Calculated properties

1. AuRb2Cs2I2Cl (#10): AM05 (remark: doubtful: it includes the strain energy of another functional's geometry) energy relative to the composition-weighted average of Rb4AuI2Cl and Cs4AuI2Cl in their P2/m forms 6.822 meV atom⁻¹